DFT results

Nb$_{2}$VRh [P4/mmm] by r2SCAN meta-GGA => ρλ figure of merit for basal-plane transport 9.526 10⁻¹⁶ Ω m², ρλ product along [001] 16.33 10⁻¹⁶ Ω m²
ZrSi$_{2}$Ge [I4/mmm], on the lattice of ZrGa2Ge by r2SCAN meta-GGA => ρλ figure of merit for basal-plane transport 8.644 10⁻¹⁶ Ω m², ρλ product along [001] 9.790 10⁻¹⁶ Ω m²
La$_{3}$C [R-3m] by r2SCAN meta-GGA => ρλ figure of merit for basal-plane transport 14.60 10⁻¹⁶ Ω m², ρλ product along [001] 23.52 10⁻¹⁶ Ω m²
TaZrCN [R3m] by r2SCAN meta-GGA => ρλ figure of merit for basal-plane transport 8.042 10⁻¹⁶ Ω m², ρλ product along [001] 14.33 10⁻¹⁶ Ω m²
Au$_{3}$Ag [P-6m2] by r2SCAN meta-GGA => ρλ figure of merit for basal-plane transport 7.916 10⁻¹⁶ Ω m², ρλ product along [001] 12.19 10⁻¹⁶ Ω m²
BaLaZn$_{2}$Ge$_{2}$ [P-3m1] by DFT (PBEsol) => ρλ figure of merit for basal-plane transport 18.34 10⁻¹⁶ Ω m², ρλ product along [001] 58.01 10⁻¹⁶ Ω m², ν$_{VRH}$ 0.222, longitudinal wave speed c$_{L}$ in a polycrystal 4.279 km/s, v$_{t}$ (polycrystal) 2.558 km/s, Debye temperature from elastic wave velocities 290.5 K
Ti$_{2}$Nb [I4/mmm] by r2SCAN meta-GGA => ρλ figure of merit for basal-plane transport 6.992 10⁻¹⁶ Ω m², ρλ product along [001] 5.675 10⁻¹⁶ Ω m²
MoNiGa [I4mm], on the lattice of TaNiGa by DFT (PBEsol) => ρλ figure of merit for basal-plane transport 8.809 10⁻¹⁶ Ω m², ρλ product along [001] 15.06 10⁻¹⁶ Ω m²
Pt$_{3}$Ag [P-6m2] by r2SCAN meta-GGA => ρλ figure of merit for basal-plane transport 4.880 10⁻¹⁶ Ω m², ρλ product along [001] 13.78 10⁻¹⁶ Ω m²
MgAuZn$_{2}$ [P4/mmm] by vdW-DF2 => ρλ figure of merit for basal-plane transport 7.587 10⁻¹⁶ Ω m², ρλ product along [001] 8.195 10⁻¹⁶ Ω m²
LaZr$_{2}$Ni [P4/mmm] by r2SCAN meta-GGA => ρλ figure of merit for basal-plane transport 13.78 10⁻¹⁶ Ω m², ρλ product along [001] 11.60 10⁻¹⁶ Ω m²
Y$_{2}$MgAl [P4/mmm] by r2SCAN meta-GGA => ρλ figure of merit for basal-plane transport 23.87 10⁻¹⁶ Ω m², ρλ product along [001] 25.78 10⁻¹⁶ Ω m²
RuPt$_{2}$ [P-3m1] by optB88-vdW => ρλ figure of merit for basal-plane transport 4.573 10⁻¹⁶ Ω m², ρλ product along [001] 6.815 10⁻¹⁶ Ω m²
Sc2PSe [P4/mmm], on the lattice of Sc2AsSe by r2SCAN meta-GGA => ρλ figure of merit for basal-plane transport 15.34 10⁻¹⁶ Ω m², ρλ product along [001] 15.67 10⁻¹⁶ Ω m²
ZnSn [P-6m2] by r2SCAN meta-GGA => ρλ figure of merit for basal-plane transport 6.719 10⁻¹⁶ Ω m², ρλ product along [001] 7.094 10⁻¹⁶ Ω m²
TiRuCuSn [I-4m2], on the lattice of TiRuIrSn by DFT (PBEsol) => ρλ figure of merit for basal-plane transport 12.01 10⁻¹⁶ Ω m², ρλ product along [001] 17.35 10⁻¹⁶ Ω m²
Sc$_{2}$Sn [P6$_{3}$/mmc] by DFT (PBEsol) => ρλ figure of merit for basal-plane transport 20.13 10⁻¹⁶ Ω m², ρλ product along [001] 6.392 10⁻¹⁶ Ω m², ν$_{VRH}$ 0.282, longitudinal wave speed c$_{L}$ in a polycrystal 4.980 km/s, v$_{t}$ (polycrystal) 2.743 km/s, Debye temperature from elastic wave velocities 325.6 K
TiVC$_{2}$ [R-3m] by DFT-LDA => ρλ figure of merit for basal-plane transport 10.86 10⁻¹⁶ Ω m², ρλ product along [001] 9.958 10⁻¹⁶ Ω m²
LiAgAl2 [P4/mmm] by DFT (PBEsol) => ρλ figure of merit for basal-plane transport 11.14 10⁻¹⁶ Ω m², ρλ product along [001] 17.31 10⁻¹⁶ Ω m²
RuPtAl$_{2}$ [P4/mmm] by r2SCAN meta-GGA => ρλ figure of merit for basal-plane transport 21.64 10⁻¹⁶ Ω m², ρλ product along [001] 18.09 10⁻¹⁶ Ω m²
Mo$_{2}$C [P-3m1], on the lattice of Ta2C by DFT (PBEsol) => ρλ figure of merit for basal-plane transport 9.142 10⁻¹⁶ Ω m², ρλ product along [001] 6.362 10⁻¹⁶ Ω m²
Ta$_{2}$Nb$_{2}$Ru [I4/mmm] by DFT (PBEsol) => ρλ figure of merit for basal-plane transport 7.778 10⁻¹⁶ Ω m², ρλ product along [001] 20.99 10⁻¹⁶ Ω m², ν$_{VRH}$ 0.338, longitudinal wave speed c$_{L}$ in a polycrystal 5.077 km/s, v$_{t}$ (polycrystal) 2.512 km/s, Debye temperature from elastic wave velocities 328.9 K
Ti$_{2}$GaN [R-3m] by r2SCAN meta-GGA => ρλ figure of merit for basal-plane transport 15.35 10⁻¹⁶ Ω m², ρλ product along [001] 15.31 10⁻¹⁶ Ω m², relative total energy (P63/mmc phase taken as zero) 52.15 meV per atom
MoMgZn$_{2}$ [P4/mmm], on the lattice of MoAgZn2 by r2SCAN meta-GGA => ρλ figure of merit for basal-plane transport 8.618 10⁻¹⁶ Ω m², ρλ product along [001] 13.77 10⁻¹⁶ Ω m²